* strontium-doped tetragonal Hf₀.₅Zr₀.₅O₂ (space group P42/nmc) with Sr on 3.12% of its cation sites and compensating vacancies on 1.56% of its O sites, in-plane cell vectors of the polar phase's (001) plane scaled by -2% biaxial strain, own orientation of lowest energy, one special quasi-random Zr₁₆Hf₁₅SrO₆₃ cell: r2SCAN+rVV10 mean Bader charge of Sr 1.59 e, mean Bader charge of Hf 2.73 e, mean Bader charge of Zr 2.69 e, mean Bader charge of O -1.36 e
* bare m-ZrO₂(1̄11) surface, ordered monolayer of the phosphonic acid C18H39O3P (R-PO(OH)2 → RPO3H* + H*, R = octadecyl, H* on a surface anion), packing density 2.25 molecules/nm², 1 per supercell: rev-vdW-DF2 (remark: not checked against measurements; protons moved, so the layer isn't quite the equation's product) reaction energy per molecule (from the uncoated surface and the gas, negative if favourable) -4.70 eV, reaction energy per area (from the uncoated surface and the gas, negative if favourable) -10.6 eV/nm²
* non-crystalline In–Ga–Zn oxide with [In]:[Ga]:[Zn] = 4:2:3, O atom (bonded to 2 In and 1 Zn; to 2 In and 2 Zn without the defect; 2.71 Å from the defect) at an O vacancy holding one H (charge +1; as H on metal; the missing O was bonded to 2 In and 2 Zn; nearest metals In at 2.0 Å, Zn at 2.2 Å, In at 2.3 Å, Zn at 2.6 Å and In at 3.4 Å): r2SCAN (remark: such values missed their lab check; a learned potential made the glass) quadrupole coupling C_Q of ¹⁷O 4.11 MHz, field-gradient asymmetry η 0.12
* the first transition state in the aqueous cleavage of the Y-O bond of Y(OH)2(H2O)-OY(OH)2(H2O) (a cluster model of Y2O3) by F⁻, 3 further explicit waters, etchant at 1 mol/L, a path on which the metal first binds the new group; at this point: Y-F forms: B3LYP-D4/C-PCM Y-O distance (bond to the leaving group) 2.304 Å, magnitude of the imaginary frequency 110 cm-1, Y-F distance (forming bond) 2.875 Å, angle between the forming bond and the bond to the leaving group 128 degrees
* clean RuAl(110), C atom (in C4H4S; bonded to H and 2 C, and to Al and Ru of the surface) of reacted thiophene (rearranged), areal coverage of 1.00 per square nanometer: RPBE ΔSCF on r2SCAN+rVV10 geometries (remark: not checked against measurements; other products may be lower) core-level C 1s binding-energy shift (relative to C bonded to H and 2 C in gaseous thiophene, after adding the adsorbate-free surface's work function) -1.23 eV
* the gas-phase dissociative ionization e⁻ + GeH(OH)3 → GeH(OH)2⁺ + OH + 2 e⁻: ωB97M-V//ωB97X-D3(BJ) (remark: not checked against measurements) thermochemical threshold energy at 0 K 11.90 eV
* dissociation of adsorbed Si₂H₆ into adsorbed SiH₃SiH₂ and adsorbed H on the Si-terminated (021) surface of C49-TiSi₂ (indexed with a < c < b): harmonic transition-state theory on rev-vdW-DF2 (remark: this method missed its lab check on barriers) log10 of the forward rate constant in s⁻¹ (200 °C) 12.4, log10 of the forward rate constant in s⁻¹ (300 °C) 12.4, log10 of the forward rate constant in s⁻¹ (400 °C) 12.5, log10 of the backward rate constant in s⁻¹ (300 °C, per site at unit coverages) 3.3, log10 of the reaction probability per collision from the gas (300 °C) -0.6
* formation of the Hf(NH₂)₃⁺/NH₂⁻ ion pair in electron collisions with free Hf(NH₂)₄ molecules: PBE0-D3(BJ)//ωB97X-D3(BJ) (remark: not checked against measurements) thermochemical threshold energy at 0 K 9.67 eV